Simulation summary

formula & case & functional & remark & harmonic wavenumber [cm-1] \\
\hline
Q³ α-cristobalite SiO2(101) surface (4.9 SiOH nm⁻²) & band of the bend of CH bonded to two C and Ir (mixed with the C-C stretch of CH bonded to two C and Ir; scissor of CH2 bonded to two C; the highest in wavenumber of 8 such; one mode per cell) at the reacting site after the step O-H* + Ir(EtCp)(cod) → O-Ir(cod)* + EtCpH (cod = 1,5-cyclooctadiene), computational cell 1.6 nm² in area & DFT (PBEsol) & such values missed their lab check in r2SCAN+rVV10; another conformer than in r2SCAN+rVV10; the product may have lower forms & 1440 \\